Calculated properties

Compound & System & Functional & Remark & Result \\
\hline
TiN (100), bare & reaction [C2H5S]* + Ru(tmm)(CO)3 → [C2H5S]Ru(tmm)(CO)2* + CO (Ru(tmm)(CO)3 = tricarbonyl(trimethylenemethane)ruthenium) at a full inhibitor layer of diethyl sulfide (bound by Et2S → C2H5S* + C2H5*; 2.2 per nm²), A = 1.78 nm², P = 10 Pa & transition-state theory on rev-vdW-DF2//r²SCAN+rVV10 & not checked against measurements; a higher saddle may lie on the way; an unconfirmed saddle; its electronic state is in doubt; other bonds change too; the separated products may be too high; with estimated vibrations & log10 of the net rate per site in s⁻¹ at 150 °C, for this reaction in the absence of competing ones -14.5; log10 of the net rate per site in s⁻¹ at 250 °C, for this reaction in the absence of competing ones -12.2; log10 of the net rate per site in s⁻¹ at 350 °C, for this reaction in the absence of competing ones -10.6 \\
bare Cu(111) slab & reaction HfCl4 → HfCl3* + Cl* at a full inhibitor layer of thiophene (bound by thiophene → C4H3S* + ½ H2; 4.7 per nm²), less one molecule per cell,, surface cell area 1.48 nm² & optB88-vdW//r²SCAN+rVV10 & not checked against measurements; the inhibitors move aside, over an unknown barrier & ΔEr for forming the adsorbed products from the non-interacting reactants -0.36 eV \\
bare Ru(0001) slab & reaction Ru(acac)3 → C15H20O6Ru* + H* (by C-H scission; Ru(acac)3 = tris(acetylacetonato)ruthenium) at a full inhibitor layer of butanethiol (bound by BuSH → C4H9S* + ½ H2; 5.7 per nm²), surface cell area 1.57 nm² & r²SCAN+rVV10 & not checked against measurements; a surface atom is drawn up, over an unknown barrier; from a constrained structure, not a true saddle & ETS relative to the separated reactants 3.60 eV; activation barrier relative to the adsorbed state 4.37 eV; inhibitor-induced shift in transition-state energy (inhibited minus uninhibited surface, each at its best site) 7.23 eV \\
a-SiO2 (4.1 OH/nm²) & reaction Ru(tmm)(CO)3 → Ru(tmm)(CO)2* + CO (Ru(tmm)(CO)3 = tricarbonyl(trimethylenemethane)ruthenium) at a full inhibitor layer of (dimethylamino)dimethyl(3,3,3-trifluoropropyl)silane (bound by SiMe2(C2H4CF3)(NMe2) + H* → SiC5H10F3* + C2H7N; 2.1 per nm²), less one molecule per cell,, A = 1.45 nm², P = 10 Pa & transition-state theory on optB88-vdW//r²SCAN+rVV10 & not checked against measurements; one patch of a glass that a learned potential made; the slab has a lower form; with estimated vibrations & log10(k/s⁻¹) from the adsorbed state at 250 °C -4.7 \\
a-HfO2 (6.7 OH/nm²) & reaction O-H* + HfCp(NMe2)3 → O-Hf(C5H5)(NMe2)2* + HNMe2 (HfCp(NMe2)3 = (cyclopentadienyl)tris(dimethylamido)hafnium) at a full inhibitor layer of 1,2,4-triazole (bound by triazole + OH* → C2H2N3* + H2O; 4.2 per nm²), surface cell area 1.19 nm² & ωB97M-V//r²SCAN+rVV10 & not checked against measurements; a surface atom is drawn up, over an unknown barrier; from a constrained structure, not a true saddle; one patch of a glass that a learned potential made & ETS relative to the separated reactants 1.50 eV; activation barrier relative to the adsorbed state 2.65 eV; inhibitor-induced shift in transition-state energy (inhibited minus uninhibited surface, each at its best site) 3.31 eV \\
(110)-oriented Mo with a (2×1) superstructure of O in threefold hollows (one O per two surface Mo atoms) & tricarbonyl(trimethylenemethane)ruthenium adsorbed on a full inhibitor layer of butanethiol (bound by BuSH → C4H9S* + ½ H2; 5.0 per nm²), A = 1.82 nm², P = 10 Pa & transition-state theory on optB88-vdW//r²SCAN+rVV10 & not checked against measurements; with estimated vibrations & log10 of the fractional coverage of physisorbed or chemisorbed intact molecules in equilibrium with the gas at 250 °C, not counting reactions -7.4 \\
bare W(110) slab & reaction MoOCl4 → MoOCl3* + Cl* at a full inhibitor layer of butanethiol (bound by BuSH → C4H9S* + ½ H2; 6.1 per nm²), less one molecule per cell,, surface cell area 1.48 nm² & rev-vdW-DF2//r²SCAN+rVV10 & not checked against measurements; from a constrained structure, not a true saddle; other bonds change too; the inhibitors move aside, over an unknown barrier; the reference layer relaxed to a lower form & ETS relative to the separated reactants -3.33 eV; activation barrier relative to the adsorbed state 0.08 eV \\
product state of O-H* + Ru(EtCp)(dmpd) → O-Ru(EtCp)* + Hdmpd on a-Al2O3 at 7.2 OH nm⁻² & reaction Ru(EtCp)* + H2 → RuH(EtCp)* + H* (with that H on an atom that held the fragment), surface cell area 1.11 nm² & r²SCAN+rVV10 & not checked against measurements; a bond of the adsorbed molecule is much longer than in the gas; one patch of a glass that a learned potential made; the slab has a lower form & activation barrier relative to the adsorbed state 0.83 eV \\
H/Si(110) (1 H on each first-layer Si) & reaction Si-H* + MoCl5 → Si-Cl* + MoHCl4, A = 1.25 nm², P = 10 Pa & transition-state theory on r²SCAN+rVV10 & this method missed its lab check on sticking probabilities & log10 of the prefactor of the reaction from the adsorbed state in s⁻¹ at 250 °C 12.2; log10(k/s⁻¹) from the adsorbed state at 250 °C 3.4 \\